Within HSE06, Ag5Pt7(100) (P2/m, No. 10) (11.9 Å film) (remark: doubtful: it includes the strain energy of another functional's geometry) is found to have a surface energy σ of 1.53 J/m^2.
Within PBEsol, Ga4NiRh2La (R-3m, No. 166) is found to have a N(E) within ~0.2 eV of EF of 0.474 states/eV per atom, a Hill shear modulus of 47.03 GPa, a Hill Young's modulus EH of 124.8 GPa, a C11 of 220.0 GPa, a C12 of 108.9 GPa and a C13 of 74.57 GPa.
The point defect V_Ni^0 (next to 4 Si) in Ni3PtSi5 (P3m1, No. 156) (36-atom cell) was studied in HISS, where its N(E) within ~0.4 eV of EF equals 0.205 states/eV per atom.
Within HSE06, a thin film exposing the (0001) face of Ca (about 13 Å thick, with Sr for the outermost Ca) is found to have a calculated band gap Eg of 0.00 eV.
Within r2SCAN, the (110) surface of Mg2TaN3 (C2/c) (9.9 Å film) is found to have a surface energy σ of 1.61 J/m^2.
The point defect V_Na^0 (site 1 of 2) in PbCdNa2O4 (P2/m, No. 10) (32-atom cell) was studied in PBEsol, where its net spin magnetic moment per cell equals 1 μ_B and its max. atomic spin moment ms equals 0.129 μ_B.
Within PBEsol, the (100) surface of BaPdGe3 (I4mm) (9.1 Å film) (remark: doubtful) is found to have a N(E) within ~0.2 eV of EF of 0.406 states/eV per atom.
Within RS-DDH, RbCrCl3 (C2/c) (remark: not the ground state) is found to have a calculated widest gap in the density of states around EF of 4.199 eV, a calculated ε(lowest unoccupied) − ε(highest occupied) of 4.199 eV and a max. atomic spin moment ms of 3.598 μ_B.
ScTi2InC (P2/m) was studied in r2SCAN+SOC, where its N(E) within ~0.4 eV of EF equals 0.651 states/eV per atom.
The point defect V_Pd^0 in AuPd2La5 (I4/mcm, No. 140) (32-atom cell) was studied in r2SCAN, where its average outward relaxation of the first-neighbor shell around the defect equals 0.031 Å and its largest displacement of a host atom equals 0.431 Å.
Within r2SCAN, Cd5STe4(010) (Cm, No. 8) (4.5 Å film) is found to have an ionization potential (IP) of 5.74 eV.
Within vdW-DF3-opt1, Se substituting for N in NbCrN (P4/nmm) (1 in 8) (remark: doubtful: it includes the strain energy of another functional's geometry) is found to have a substitutional energy of 4.99 eV.
Pb5S4Se (I4/m, No. 87) was studied in AM05, where its direction-averaged hole mass mh (harmonic mean) equals 0.131 m_0.
Np2Se5(001) (P42/nmc, No. 137) (5.2 Å film) was studied in PBEsol, where its mean nearest-neighbor separation equals 2.689 Å, its height difference between the highest and lowest nuclei in the film equals 3.312 Å and its shortest interatomic distance equals 2.583 Å.
CrMo4(110) (I4/m, No. 87) (4.9 Å film) was studied in PBEsol, where its N(E) within ~0.2 eV of EF equals 1.017 states/eV per atom.
A neutral Y vacancy in Y2AgCu4Ga3 (P-4m2) (30-atom cell) was studied in HSE06, where its N(E) within ~0.4 eV of EF equals 0.415 states/eV per atom.
PtSn2Se5S (Cm, No. 8) was studied in vdW-DF-cx (remark: doubtful: it includes the strain energy of another functional's geometry), where its ΔH_mix relative to Sn2PtS6 (C2/m) and Sn2PtSe6 (C2/m) equals 7.298 meV per atom.
Within r2SCAN, Ni5Co6 (P-1, No. 2) is found to have a total magnetic moment per atom of 1.32 μB per atom.
Within r2SCAN+rVV10, Al2GaScO6(10-10) (P-3m1, No. 164) (10.9 Å film) (remark: doubtful: it includes the strain energy of another functional's geometry) is found to have a surface energy σ of 1.57 J/m^2.
Within PET-MAD-S 1.6 (machine-learned potential), MgHg4STe2Se2 (Pm) is found to have a Hill shear modulus of 12.84 GPa, a Hill Young's modulus EH of 35.02 GPa, a highest phonon frequency at q = 0 for the cell used in the calculation of 289.1 cm-1, a ΔH_mix relative to MgHg4SSe4 (R3m) and MgHg4STe4 (R3m) of 6.753 meV per atom, a Poisson's ratio from the Hill-averaged bulk and shear moduli of 0.364 and a polycrystalline longitudinal elastic wave velocity vl of 2.952 km s⁻¹.
Within MACE-MPA-0 (machine-learned potential), Al3NiCoRh (P3m1, No. 156) is found to have a heat of formation of -0.76 eV atom⁻¹.
Within HISS, AuPt5(110) (P4/mmm, No. 123) (3.9 Å film) (remark: doubtful) is found to have a N(E) within ~0.2 eV of EF of 0.696 states/eV per atom.
La2GaTe (R-3m) was studied in MACE-MPA-0 (machine-learned potential), where its heat of formation equals -1.04 eV atom⁻¹.
A neutral Pt vacancy in Pt6ZnSb (Fm-3m) (32-atom cell, from the pure elements) was studied in PBEsol, where its formation energy equals 0.77 eV.
Within HSE06, the point defect Sn_i^0 in SnGa2ZnSr (Imm2, No. 44) (25-atom cell) is found to have a N(E) within ~0.4 eV of EF of 0.258 states/eV per atom.
Within r2SCAN+SOC, the (110) surface of CaLaPdAu (F-43m) (12.7 Å film) (remark: doubtful) is found to have a N(E) within ~0.2 eV of EF of 0.708 states/eV per atom.
Within AM05, the point defect V_P^0 in CuSrP (P-6m2, No. 187) (24-atom cell, from the pure elements) (remark: doubtful: it includes the strain energy of another functional's geometry) is found to have a formation energy of 3.29 eV.
Experiment gives undoped BeO (adamantine) a band gap of 10.5 eV (300 K). The point defect Pt_Be in BeO (P42/mnm, No. 136) (1 in 32) was studied in LDA, where its calculated widest gap in the density of states around EF equals 2.883 eV and its calculated ε(lowest unoccupied) − ε(highest occupied) equals 0.408 eV.
Within PBEsol, the point defect Hf_Ti (site 1 of 5) in AlTi (P3m1, No. 156) (1 in 20) is found to have a substitutional energy of 0.18 eV.
Within r2SCAN-L, BiCrF6 (R-3) is found to have a max. atomic spin moment ms of 2.770 μ_B.
Within r2SCAN+SOC, the point defect V_Ta^0 (site 1 of 2) in SnTa3 (P4/mmm, No. 123) (32-atom cell, Sn-rich) is found to have a formation energy of 2.38 eV.
Within LDA, the point defect V_Br^0 in Sb4O5Br2 (P21/c, No. 14) (44-atom cell) is found to have a net spin magnetic moment per cell of 1 μ_B and a max. atomic spin moment ms of 0.639 μ_B.